DFT results

Formula & Case & Theory & Remark & H dissociation energy to an interstitial site 9.1 Å into In0.5Ga0.5As, EF at EV of In0.5Ga0.5As (positive if bound) [eV] & Binding energy (positive if bound) relative to interstitial H 9.1 Å into the In0.5Ga0.5As, Fermi level at mid-gap of In0.5Ga0.5As [eV] & Binding energy of H (positive for bound) referenced to the H interstitial 9.1 Å deep in In0.5Ga0.5As, EF at the conduction-band minimum of In0.5Ga0.5As [eV] \\
\hline
C on As's site with added H near the interface of Al2O3 on As-terminated In0.5Ga0.5As(001) & 3.8 Å beneath the top (001) surface of In0.5Ga0.5As, As-terminated, in contact with Al2O3, interface 1 & HSE06 & one site in one model; not checked against measurements & 1.75 & 1.75 & 1.75 \\